Computed values

OH-terminated α-quartz SiO2(0001) with 9.7 OH nm⁻² as geminal silanols, surface O atom (bonded to 2 Si; 1.5 Å below the surface's top heavy atom; one of 7 alike)
functional: r2SCAN on r2SCAN+rVV10 geometries
Bader effective charge of oxygen in the ground state: -1.62 e
net Bader charge of the core-ionized oxygen atom, core-hole charge included: -0.89 e